Computed values

ZnIn (No. 221) by r²SCAN -> mean Bader basin volume (Zn) 18.4 Å³, mean Bader basin volume (In) 23.0 Å³
Zr3Pd4Bi2Sb2 (No. 121) by r²SCAN -> mean Bader basin volume (Zr) 15.4 Å³, mean Bader basin volume (Pd) 23.1 Å³, mean Bader basin volume (Bi) 32.4 Å³, mean Bader basin volume (Sb) 28.3 Å³
SrNi2Cu3 (No. 191) by r²SCAN -> mean Bader basin volume (Sr) 16.8 Å³, mean Bader basin volume (Ni) 14.0 Å³, mean Bader basin volume (Cu) 14.7 Å³
Sr3PdIn3 (No. 12) by r²SCAN -> mean Bader basin volume (Sr) 22.6 Å³, mean Bader basin volume (Pd) 30.2 Å³, mean Bader basin volume (In) 40.5 Å³
Rb2Na2SI2 (I4/mmm) by r2SCAN+rVV10 -> mean Bader basin volume (Rb) 30.9 Å³, mean Bader basin volume (Na) 11.2 Å³, mean Bader basin volume (S) 43.1 Å³, mean Bader basin volume (I) 64.5 Å³
Y3Rh2Ga (No. 123) by r²SCAN -> mean Bader basin volume (Y) 15.3 Å³, mean Bader basin volume (Rh) 26.4 Å³, mean Bader basin volume (Ga) 26.6 Å³
BaCoP2O7 (P-1) by r2SCAN+U -> mean Bader basin volume (Ba) 23.6 Å³, mean Bader basin volume (Co) 10.6 Å³, mean Bader basin volume (P) 2.8 Å³, mean Bader basin volume (O) 14.9 Å³
Ho2Ni2Pb (No. 65) by r²SCAN -> mean Bader basin volume (Ho) 16.8 Å³, mean Bader basin volume (Ni) 17.7 Å³, mean Bader basin volume (Pb) 32.5 Å³